1. amorphous SiO₂ with an areal OH density of 4.1 groups/nm², reaction O-H* + O-ZnMe* → (O)2Zn* + CH4 (later ligand exchange; following O-H* + ZnMe2 → O-ZnMe* + CH4; the grafted Zn is bonded to one O of the surface), surface cell area 1.45 nm²: transition-state theory on ωB97M-V//r2SCAN+rVV10 (remark: r2SCAN+rVV10 missed its lab check on barriers; may be largely strain; one patch of a glass that a learned potential made) log₁₀ of the first-order rate constant for barrier crossing at 100 °C, in s⁻¹ -4.9, log₁₀ of the first-order rate constant for barrier crossing at 200 °C, in s⁻¹ -1.3, log₁₀ of the first-order rate constant for barrier crossing at 300 °C, in s⁻¹ 1.0, log₁₀ of the first-order rate constant for barrier crossing at 400 °C, in s⁻¹ 2.6
2. α-GeTe (R3m), substitutional Rh on the Ge site: hybrid DFT (HSE06) (remark: this method missed its lab check on levels) zero-phonon line energy E_ZPL for capture of an electron by the defect with charge -2 0.44 eV, relaxation energy for electron capture in charge state -2 0.33 eV
3. β-Si₃N₄(0001) surface with 6.0 NH₂ and 6.0 NH groups per nm², surface N atom (bonded to Si, and to Mo of the adsorbate; accepting an H bond from N; level with the adsorbate-free surface's top heavy atom) beside the adsorbed product of the step N-MoF5* + N2H4 → N-MoF4(NHNH2)* + HF (earlier: MoF6 binds at N-H and loses F as HF), adsorbate coverage of 0.67 per nm²: HSE06 ΔSCF on r2SCAN+rVV10 geometries (remark: its lab check passed, but had no case like this; the product may have lower forms) N 1s core-level binding energy (CLBE, from the surface's pre-adsorption vacuum level, aligned to one measured peak) 400.83 eV, ΔEB(N 1s) relative to the substrate line 0.40 eV
4. Ga₂O₃ with an amorphous structure, O atom (bonded to 3 Ga; to 4 Ga without the defect; 3.40 Å from the defect) at interstitial H (charge -1; as a hydroxyl; nearest metals Ga at 2.4 Å, Ga at 2.4 Å, Ga at 2.8 Å, Ga at 3.0 Å and Ga at 3.3 Å): HSE06 on r2SCAN geometries (remark: such values missed their lab check; a learned potential made the glass; metals trap two of the electrons, and in HSE06 such forms are almost never as stable as charge +1; includes a lasting rearrangement of the glass) ¹⁷O quadrupole coupling constant (C_Q) 5.33 MHz
5. aqueous half-reaction [RuO4]⁻ + H2O + e⁻ ⇌ [RuO3(OH)2]²⁻: ωB97M-V/C-PCM//B3LYP-D4 with no outer waters and a literature proton hydration energy (remark: the same calculation in ωB97M-V/SMD missed its lab check) standard half-cell reduction potential versus SHE 0.31 V
6. the Rh adatom on Rh/Si-terminated MnP-type RhSi(101), top atoms shifted to the lowest form found in the cut's own cell: PBEsol + transition-state theory with r2SCAN vibrations (remark: the same calculation in r2SCAN missed its lab check on pure metals' adatoms) log10[Dd (cm²/s)] along [010] at T = 300 °C -13.0, base-10 logarithm of the surface mass-transport coefficient δD in cm³ s⁻¹ in the [010] direction at 100 °C, stoichiometric material -42.8, base-10 logarithm of the surface mass-transport coefficient δD in cm³ s⁻¹ in the [010] direction at 300 °C, stoichiometric material -31.4, base-10 logarithm of the surface mass-transport coefficient δD in cm³ s⁻¹ in the [010] direction at 400 °C, stoichiometric material -28.3
7. Zr adatom on the Si/Zr-terminated (001) surface of CrB-type ZrSi, ideal bulk termination: DFT (PBEsol) (remark: the same calculation in r2SCAN missed its lab check on pure metals' adatoms; its lowest form is Zr on Si's site plus Si adatom; this ideal face wouldn't be stable in equilibrium) migration barrier parallel to [100] 2.41 eV, activation energy for diffusion along [100] (formation + migration), stoichiometric crystal at 300 °C 3.99 eV, Em along [100] (from the lowest metastable state on the path) 1.75 eV, diffusion barrier Em perpendicular to [100] 2.41 eV, sum of formation and migration energies for diffusion across [100], stoichiometric composition at 300 °C 3.99 eV, migration energy perpendicular to [100] referenced to the lowest metastable state on the path 1.75 eV
8. gas-phase dissociative ionization e⁻ + SiEt(OMe)3 → Si(OMe)3 + C2H5⁺ + 2 e⁻: ωB97M-V//ωB97X-D3(BJ) (remark: not checked against measurements) thermodynamic threshold (T = 0 K) 12.03 eV
9. TaNiGe (Pnma), cell setting with b < a < c: DFT (r2SCAN) a 6.263 Å, unit-cell parameter b 3.744 Å, c-axis lattice parameter 7.153 Å
10. Hf3Sb (I-4), r2SCAN structure: r2SCAN+SOC + Boltzmann transport with a constant mean free path (remark: the same calculation in r2SCAN missed its lab check; so anisotropic that a polycrystal's value can lie far from the mean) apparent charge-carrier density from the modulus of the mean Hall constant at 295 K 0.841 ×10²² cm⁻³, Hall mobility at 295 K normalized to a 1 nm mean free path 1.61 cm²/(V s)
11. the gas-phase ligand exchange CuCl + SiH3N(CH3)2 → Cu(N(CH3)2) + SiH3Cl: ωB97X-D3(BJ) molar reaction entropy ΔrS at T = 298 K and p = 1 bar 3.0 J/(mol K), zero-point vibrational energy contribution to the heat of reaction -3.7 kJ mol⁻¹
12. fluorinated α-Al2O3(0001), with 15.3 F per nm², ligand transfer F* + AlCl(CH3)2 → CH3* + AlFCl(CH3), which hands CH3 to a top Al atom (originally bonded to 3 O and 3 F), 1.37 nm² cell: rev-vdW-DF2//r2SCAN+rVV10 (remark: r2SCAN+rVV10 missed its lab check on barriers; a surface atom is also pulled from its site) intrinsic activation energy (relative to the adsorbed reactant) 1.66 eV, transition-state energy relative to the separated reactants 1.32 eV, reverse activation barrier relative to the adsorbed products 0.89 eV
13. pseudomorphic Co on monolayer h-BN, 2 ML: r2SCAN+rVV10 work function (WF) 5.03 eV, minimum interatomic distance between the first monolayer and substrate N 2.16 Å, atoms-in-molecules (AIM) charge per atom of the first layer 0.09 e, top-layer spin magnetic moment per atom (Hirshfeld, absolute value) 1.88 μB, top-layer εd relative to EF -1.91 eV
14. bare a-InGaZnO₄, surface In atom (bonded to 3 O, and to Ru of the adsorbate; 0.7 Å below the adsorbate-free surface's top heavy atom) beside intact adsorbed RuCp2, adsorbate coverage of 0.86 per nm²: HSE06 ΔSCF on r2SCAN+rVV10 geometries (remark: its lab check passed, but had no case like this; one small patch, and a learned potential made the glass; a bond of the surface opens) ΔEB(In 3d5/2) relative to the substrate line -0.42 eV
15. bare Cu(111), Cl atom (bonded to 3 Cu of the surface; one of 2 alike) of the adsorbed product of the step MoO2Cl* → MoO2* + Cl* (earlier: MoO2Cl2 dissociates at its bond to Cl), coverage 1.14 per nm²: RPBE ΔSCF on r2SCAN+rVV10 geometries (remark: not checked against measurements; the product may have lower forms) Cl 2p3/2 XPS chemical shift referenced to Cl bonded to Mo in the free MoO₂Cl₂ molecule after addition of the adsorbate-free surface's work function -3.53 eV
16. monoclinic HfO₂ (P2₁/c), substitutional Mo on the Hf site, M_tot = 1 μ_B at q = -3, M_tot = 0 μ_B at q = -4, metastable state at q = -3: HISS (remark: one charge is never the lowest (negative U)) mass-weighted displacement ΔQ between charge states -3 and -4 3.12 amu^½ Å, maximum atomic displacement between charge states -3 and -4 0.21 Å
17. amorphous In-Ga mixed oxide with a molar In-to-Ga ratio of 1:2, O atom (neighbours Ga at 1.92 Å (which has 5 O), In at 2.12 Å (6 O), In at 2.12 Å (4 O); 4.43 Å from the defect) at an O vacancy holding one H (charge 0; as H on metal; the missing O was bonded to 1 In and 2 Ga; nearest metals Ga at 1.6 Å, Ga at 1.7 Å, In at 2.9 Å, Ga at 3.1 Å and Ga at 3.2 Å): HSE06 on r2SCAN geometries (remark: not checked against measurements; a learned potential made the glass; this form is never the stable one in HSE06) ¹⁷O isotropic hyperfine coupling constant -48.2 MHz, principal value of A(¹⁷O) with the smallest magnitude -37.1 MHz, ¹⁷O HFC tensor principal value of intermediate magnitude -37.2 MHz, largest-magnitude ¹⁷O A-tensor principal component -70.2 MHz
18. CO adsorbed on the Al/Ir-terminated IrAl(110) surface: r2SCAN+rVV10//rev-vdW-DF2 (remark: the same calculation in rev-vdW-DF2 missed its lab check on binding energies) harmonic Gibbs free energy of adsorption at 10 Pa and 200 °C -1.24 eV, harmonic Gibbs free energy of adsorption at 10 Pa and 300 °C -1.01 eV, harmonic Gibbs free energy of adsorption at 10 Pa and 400 °C -0.78 eV
19. amorphous In-Ga mixed oxide with a molar In-to-Ga ratio of 1:1, O atom (bonded to 1 In and 2 Ga; 2.99 Å from the defect) at an O vacancy holding one H (charge -1; as H on metal; the missing O was bonded to 1 In and 2 Ga; nearest metals Ga at 1.9 Å, Ga at 2.1 Å, In at 2.2 Å, In at 3.5 Å and Ga at 3.7 Å): HSE06 on r2SCAN geometries (remark: such values missed their lab check; a learned potential made the glass; metals trap two of the electrons, and in HSE06 such forms are almost never as stable as charge +1) ¹⁷O quadrupole coupling constant (C_Q) 5.17 MHz
20. NiAl (Pm-3m), in compression along [111], other stresses relaxed: DFT (r2SCAN) (remark: past the first instability in r2SCAN) transverse strain perpendicular to the loading direction and to [11̄0] at 24% compressive strain 5.4 %, transverse strain perpendicular to the loading direction and to [11̄0] at 26% compressive strain 6.0 %, transverse strain perpendicular to the loading direction and to [11̄0] at 28% compressive strain 6.8 %, transverse strain perpendicular to the loading direction and to [11̄0] at 30% compressive strain 7.5 %
21. Ge (Fd3̄m), Ge-site Sb at the (111) ESF, q = 0, impurity together with the carrier it contributes, as at high dopant concentration: r2SCAN (VASP) (remark: not checked against measurements) ΔE_seg (site adjacent to the fault plane, nearest position, negative = segregation favored) -0.015 eV, ΔE_seg (most favorable site near the fault, negative = segregation favored) -0.053 eV
22. dissociative electron attachment to gas-phase CoCl₂(AsH₃) producing CoCl₂⁻ and AsH₃: PBE0-D3(BJ)//ωB97X-D3(BJ) (remark: not checked against measurements) thermodynamic threshold (T = 0 K) -1.82 eV
23. gaseous ZrF4, p = 10 Pa, p(N₂) = 100 Pa: unimolecular rate theory on r2SCAN-D4//PBE0-D3(BJ) (remark: the same calculation in ωB97M-V missed its lab check on main-group rates; faster routes may be missing) lg(k_upper / s⁻¹) at 100 °C, one-step unimolecular decomposition, sum over channels -74.4, lg(k_upper / s⁻¹) at 200 °C, one-step unimolecular decomposition, sum over channels -54.3, lg(k_upper / s⁻¹) at 300 °C, one-step unimolecular decomposition, sum over channels -41.8, lg(k_upper / s⁻¹) at 400 °C, one-step unimolecular decomposition, sum over channels -33.2
24. Al3Hf (I4/mmm), O on Al's site, the 2b Al site, D022 structure: LAK + defect scattering theory (remark: not checked against measurements) average residual resistivity per at.% over crystal directions, dilute limit 45.8 μΩ cm per at.%
25. pristine Ru(0001) against a methylated amorphous SiO₂ model of SiOCH bearing 2.8 Si-CH₃ and 1.4 OH groups per nm², initial uptake of dicarbonyl(cyclopentadienyl)(ethyl)ruthenium after the inhibitor (dimethylamino)trimethylsilane (100 Pa; a layer with a one-molecule gap in each cell wherever it stays, which leaves SiOCH with none), gas-phase precursor at a pressure of 10 Pa: transition-state theory on rev-vdW-DF2//r2SCAN+rVV10 (no better than guessing on published processes) (remark: this method missed its lab check on sticking probabilities; first steps on ideal surfaces, not a film's selectivity; one patch of a glass that a learned potential made; the slab may have a lower form; this approach missed its lab check on selectivity; uptake on Ru(0001) may be too high) log10(R_Ru(0001)/R_SiOCH) for uptake at 150 °C 14.3, log10(R_Ru(0001)/R_SiOCH) for uptake at 250 °C 11.8, log10(R_Ru(0001)/R_SiOCH) for uptake at 350 °C 10.4
26. monoclinic HfO2(010) between Mo(110) electrodes, Hf atom (bonded to 6 O at 2.03 to 2.33 Å; 2.9 Å into the monoclinic HfO2(010) from the electrode's outer plane) in a stack: LAK ΔSCF on r2SCAN geometries (remark: atoms' shifts narrowly missed their lab check; one small model of the interface; a final state screened by an electron from the metal, up to 1 eV under the poorly screened one; the oxide's binding energies are probably too high) ΔEB(Hf 4f) relative to HfF₄ vapor (solid referred to the Fermi level, vapor to the vacuum level) -8.91 eV
27. bare Rh(111), O atom (bonded to 3 Rh of the surface) of the adsorbed product of the step OH* → O* + H* (earlier: OH is adsorbed alone), coverage 1.01 per nm²: r2SCAN ΔSCF on r2SCAN+rVV10 geometries (remark: not checked against measurements; the product may have lower forms) XPS chemical shift of O 1s vs. O bonded to 2 H in H₂O(g) (adsorbate-free surface work function added) -5.01 eV, O 1s BE shift due to initial-state effects, relative to O with bonds to 2 H in H₂O vapor, with the adsorbate-free surface's WF added 1.79 eV, final-state (FS) term of the O 1s CLS (ref. O bound to 2 H in H₂O gas, adsorbate-free surface WF added) -6.80 eV
28. tetragonal BaTiO₃(001) film (space group P4mm) between two short-circuited SrO-terminated SrRuO₃(001) electrodes, 17 cation planes thick, ending in TiO2, cubic perovskite SrRuO3 strained to fit the film, abrupt single-domain model, with Zr in place of all the outermost cations at its top interface, polarized away from the top interface: r2SCAN+rVV10 (remark: not checked against measurements; a band edge is near the Fermi level in r2SCAN+rVV10, so carriers may spill into the film) Pz(film center)/Pz(bulk) 77 %
29. O–P bond cleavage in adsorbed PO, leaving O* and P*, on CoAl(110) with mixed Al/Co termination: harmonic transition-state theory on rev-vdW-DF2 (remark: this method missed its lab check on barriers) log10(kf/s⁻¹) at 200 °C 10.9, log10(kf/s⁻¹) at 300 °C 11.1, log10(kf/s⁻¹) at 400 °C 11.3, 300 °C reverse rate constant per site at unit coverages, log10(k/s⁻¹) 6.9
30. dissociation of adsorbed SiHI₂ into SiI₂* and H* on Si-terminated NbSi₂(101̄2): harmonic transition-state theory on r2SCAN+rVV10//rev-vdW-DF2 (remark: the same calculation in rev-vdW-DF2 missed its lab check on barriers) log10(kf/s⁻¹) at 200 °C 11.3, log10(kf/s⁻¹) at 300 °C 11.6, log10(kf/s⁻¹) at 400 °C 11.8
31. clean (110) facet of W, reaction [C4H7O]* + Hf(OtBu)4 → OtBu* + [C4H7O]Hf(OtBu)3* (Hf(OtBu)4 = tetrakis(tert-butoxo)hafnium) at a full inhibitor layer of butanal (bound by butanal → C4H7O* + ½ H2; 4.0 per nm²), less one molecule per cell,, at a gas pressure of 10 Pa, in a 1.48 nm² simulation cell: transition-state theory on rev-vdW-DF2//r2SCAN+rVV10 (remark: not checked against measurements; from a constrained structure, not a true saddle; the final products' energy is unknown; with estimated vibrations) log10 of the net turnover frequency in s⁻¹ at 150 °C, neglecting competing reactions -33.6, log10 of the net turnover frequency in s⁻¹ at 250 °C, neglecting competing reactions -28.6, log10 of the net turnover frequency in s⁻¹ at 350 °C, neglecting competing reactions -25.2
32. gaseous c-C3F6O, name: hexafluoropropylene oxide: ωB97M-V//ωB97X-D3(BJ) C 2p component of the MO hosting the attached electron after anion rearrangement 48 %, O 2p component of the MO hosting the attached electron after anion rearrangement 30 %, F 2p component of the MO hosting the attached electron after anion rearrangement 18 %, part of the additional electron's orbital in the structurally rearranged anion not attributable to the isolated atoms' occupied shells 4 %, root-mean-square radius of the orbital occupied by the excess electron in the rearranged anion 1.6 Å